{"formula": "orthorhombic Sn1 Te3 Y4", "sg": "Cmmm", "xc": "r2SCAN+rVV10", "total magnetic moment per atom [μ_B/atom]": 0.00}
{"formula": "orthorhombic Ir1 O4 Ti1", "sg": "Cmmm", "xc": "DFT (r2SCAN)", "total magnetic moment per atom [μ_B/atom]": 0.00}
{"formula": "tetragonal Fe8 Si1", "sg": "I4/mmm", "xc": "DFT (r2SCAN)", "total magnetic moment per atom [μ_B/atom]": 2.26}
{"formula": "tetragonal O4 V1 Zr1", "sg": "I4_1/a", "xc": "DFT (r2SCAN)", "total magnetic moment per atom [μ_B/atom]": 0.17}
{"formula": "distorted-rutile NbO2", "sg": "I4_1/a", "xc": "r2SCANh", "total magnetic moment per atom [μ_B/atom]": 0.00}
{"formula": "TaMoC", "sg": "C2/m", "xc": "DFT (r2SCAN)", "total magnetic moment per atom [μ_B/atom]": 0.00}
{"formula": "Ho2PtBr2", "sg": "R-3m", "xc": "rev-vdW-DF2", "remark": "4f moments left out", "total magnetic moment per atom [μ_B/atom]": 0.00}
{"formula": "tetragonal O5 Si1 V2", "sg": "I4_1/amd", "xc": "DFT (r2SCAN)", "total magnetic moment per atom [μ_B/atom]": 0.00}
{"formula": "cubic Al3 C1 Zr3", "sg": "Fd-3m", "xc": "DFT (r2SCAN)", "total magnetic moment per atom [μ_B/atom]": 0.00}
{"formula": "Dy2CO", "sg": "C2/c", "xc": "DFT (r2SCAN)", "remark": "4f moments left out", "total magnetic moment per atom [μ_B/atom]": 0.00}
{"formula": "monoclinic Ge1 Sc2 Se4", "sg": "C2/m", "xc": "r2SCAN+rVV10", "total magnetic moment per atom [μ_B/atom]": 0.00}
{"formula": "tetragonal Hf2 Nb1 Tc3", "sg": "P4/mmm", "xc": "r2SCAN+rVV10", "total magnetic moment per atom [μ_B/atom]": 0.00}
{"formula": "Pr4SiTe3", "sg": "I4/mmm", "xc": "r2SCAN+rVV10", "remark": "4f moments left out", "total magnetic moment per atom [μ_B/atom]": 0.00}
{"formula": "tetragonal Mn3 Nb1 Ni12", "sg": "P4/mmm", "xc": "DFT (r2SCAN)", "remark": "the magnetic order is undecided", "total magnetic moment per atom [μ_B/atom]": 0.00}
{"formula": "TlHfTe2", "sg": "R-3m", "xc": "DFT (r2SCAN)", "total magnetic moment per atom [μ_B/atom]": 0.00}
{"formula": "monoclinic Ge2 Te3", "sg": "C2/m", "xc": "r2SCAN+U+rVV10", "total magnetic moment per atom [μ_B/atom]": 0.00}
{"formula": "α-ZnP2O6", "xc": "r2SCANh", "total magnetic moment per atom [μ_B/atom]": 0.00}
{"formula": "Zn(OH)2", "sg": "P212121", "xc": "HSE06+D3", "total magnetic moment per atom [μ_B/atom]": 0.00}
{"formula": "orthorhombic La1 O6 Ta1 Ti1", "sg": "Pna2_1", "xc": "DFT (r2SCAN)", "total magnetic moment per atom [μ_B/atom]": 0.00}
{"formula": "CuAu-I ordered In0.5Ga0.5As", "sg": "P-4m2", "xc": "hybrid DFT (HSE06)", "total magnetic moment per atom [μ_B/atom]": 0.00}
{"formula": "tetragonal Lu1 Sb1 Zr1", "sg": "I4/mmm", "xc": "DFT (r2SCAN)", "remark": "the magnetic order is undecided", "total magnetic moment per atom [μ_B/atom]": 0.04}
{"formula": "CsLiZnSe2", "sg": "I-4m2", "xc": "DFT (r2SCAN)", "total magnetic moment per atom [μ_B/atom]": 0.00}
{"formula": "monoclinic Cu1 Ga1 La1 O5 Sr1", "sg": "Cc", "xc": "r2SCAN+rVV10", "total magnetic moment per atom [μ_B/atom]": 0.00}
{"formula": "Mg2Cd5In5", "sg": "C2/m", "xc": "DFT (r2SCAN)", "total magnetic moment per atom [μ_B/atom]": 0.00}